[r²SCAN] rocksalt MgS (Fm-3m, No. 225) (remark: doubtful: the result may have an error that comes from the set-up or the analysis): conduction-band effective mass = 0.36 m0
[PBEsol] AlGaHfMoO₈ (Cm, No. 8) (remark: doubtful): conduction-band effective mass = 2.17 m0
[GLLB-SC] Ge2Y2Te5 (P-3m1), -1% uniaxial strain along [1-100]: conduction-band effective mass = 0.46 m0
[PBE] magnesium zinc oxide MgZn₆O₇ (Imm2, No. 44): conduction-band effective mass = 0.17 m0